Calculations on α-cristobalite silicon(IV) oxide (001) (7.0 Å thick film) with GGA-PBE (remark: doubtful: it includes the strain energy of another functional's geometry) yield an E_surf of 1.9 J m⁻². When SiO2 (phase not stated) is measured, the mean surface energy is 0.307 J/m² (silica).

Calculations on L12 TiZn3 (111) (13.4 Å thick film) with GGA-PBEsol yield an E_surf of 1.6 J m⁻².

With GGA-PBEsol, we obtain for TiVO4 (100) (space group P-421m, #113) (4.6 Å thick film) an E_surf of 0.8 J m⁻².

With r²SCAN, we obtain for GaAlAsSb (010) (space group Cm, #8) (4.2 Å thick film) (remark: doubtful: it includes the strain energy of another functional's geometry) an E_surf of 0.5 J m⁻².

Calculations on Ti2SiGe (010) (space group P21/m, #11) (9.1 Å thick film) with r²SCAN (remark: doubtful: it includes the strain energy of another functional's geometry) yield an E_surf of 1.7 J m⁻².

With GGA-PBEsol, we obtain for the (100) surface of Zr2Si (space group I4/mcm) (6.6 Å film) an E_surf of 2.6 J m⁻².

Calculations on the (0001) surface of hcp Co (space group P63/mmc) (17.8 Å film) with GGA-PBEsol yield an E_surf of 2.5 J m⁻². Experiment gives Co (β (HCP), P63/mmc) a mean surface energy of 2.1 J/m².

With GGA-PBE, we obtain for Al2NP (11-20) (space group R3m, #160) (8.6 Å thick film) (remark: doubtful: it includes the strain energy of another functional's geometry) an E_surf of 0.4 J m⁻².

Calculations on C40 tantalum digermanide (0001) (6.8 Å thick film) with vdW-DF-cx (remark: doubtful: it includes the strain energy of another functional's geometry) yield an E_surf of 2.1 J m⁻².

With GGA-PBE, we obtain for the (001) surface of TiMo2 (space group Fmmm) (19.7 Å film) (remark: doubtful: it includes the strain energy of another functional's geometry) an E_surf of 2.5 J m⁻².

With r²SCAN, we obtain for the (11-20) surface of Si2CGe (space group P3m1) (5.2 Å film) (remark: doubtful: it includes the strain energy of another functional's geometry) an E_surf of 0.8 J m⁻².

With GGA-PBEsol, we obtain for a (110) slab of clausthalite (lead monoselenide) (8.6 Å thick film) an E_surf of 0.4 J m⁻².

With GGA-PBE, we obtain for the (001) surface of galena (PbS) (space group Fm-3m) (15.0 Å film) an E_surf of 0.2 J m⁻².

Calculations on the (010) surface of HfTiSi2 (space group P21/m) (3.7 Å film) with PET-MAD-S 1.6 (machine-learned potential) yield an E_surf of 2.0 J m⁻².

Calculations on TaPtSi2 (100) (space group Pmn21, #31) (7.0 Å thick film) with GGA-PBE (remark: doubtful: it includes the strain energy of another functional's geometry) yield an E_surf of 1.7 J m⁻².

Calculations on a (001) slab of HfZrO4 (hafnium zirconate) (space group P21, #4) (15.9 Å thick film) with MACE-MPA-0 (machine-learned potential) (remark: doubtful: the cells may differ in a second way, such as a distortion that only some of them made, so their differences needn't come from the stated change) yield an E_surf of 2.3 J m⁻².

Calculations on the (100) surface of Ir2Pd (space group I4/mmm) (5.5 Å film) with PET-OMAD-S (machine-learned potential) yield an E_surf of 2.8 J m⁻².

With GGA-PBEsol, we obtain for KCdSb (100) (space group P4/nmm, #129) (14.4 Å thick film) an E_surf of 0.4 J m⁻².

With PET-OMat-S (machine-learned potential), we obtain for PbSi2Ge3 (11-20) (space group P3m1, #156) (8.3 Å thick film) an E_surf of 0.7 J m⁻².

With GGA-PBEsol, we obtain for the (11-20) surface of WP (space group P-6m2) (6.4 Å film) an E_surf of 2.6 J m⁻².

Calculations on the (010) surface of GeSiO4 (space group Cmmm) (9.2 Å film) with GGA-PBEsol yield an E_surf of 1.3 J m⁻².

With GGA-PBEsol, we obtain for ferroelectric sodium nitrite (010) (8.1 Å thick film) an E_surf of 0.3 J m⁻².

Calculations on FeCoPd (100) (space group I4mm, #107) (4.2 Å thick film) with AM05 (remark: doubtful: it includes the strain energy of another functional's geometry) yield an E_surf of 2.4 J m⁻².

With r²SCAN, we obtain for a (001) slab of SnS2 (stannic sulfide) (space group Fd-3m, #227) (7.9 Å thick film) an E_surf of 0.4 J m⁻².

Calculations on CoNiSi2 (110) (space group Pmm2, #25) (8.6 Å thick film) with GGA-PBEsol yield an E_surf of 1.5 J m⁻².

Calculations on Ru2FePb (110) (space group Fm-3m, #225) (4.4 Å thick film) with PET-OMat-S (machine-learned potential) yield an E_surf of 1.1 J m⁻².

Calculations on the (010) surface of Ta2AsP (space group Imm2) (3.4 Å film) with PET-OMAD-S (machine-learned potential) yield an E_surf of 2.1 J m⁻².

Calculations on the (10-10) surface of InGaAlAs3 (space group P63mc) (7.1 Å film) with MACE-MPA-0 (machine-learned potential) yield an E_surf of 0.5 J m⁻².

With GGA-PBEsol, we obtain for Cu2As (100) (space group P4/nmm, #129) (3.7 Å thick film) an E_surf of 0.9 J m⁻².

With SevenNet-l3i5 (machine-learned potential), we obtain for CoCuAl3 (11-20) (space group P3m1, #156) (6.1 Å thick film) an E_surf of 1.4 J m⁻².

With r²SCAN, we obtain for Sc2TaNbO8 (001) (space group Immm, #71) (10.3 Å thick film) an E_surf of 0.7 J m⁻².

Calculations on the (11-20) surface of Ti2Pt2GeSi (space group R3m) (6.2 Å film) with GGA-PBE (remark: doubtful: it includes the strain energy of another functional's geometry) yield an E_surf of 2.1 J m⁻².